Simulation summary

With r2SCAN-L, we obtain for Si2B11P (Cm) (element: Si) a slope of the average ²⁹Si shielding σ vs. volumetric strain of -0.33 ppm per % and a largest ²⁹Si chemical shielding anisotropy (CSA) span of 147 ppm.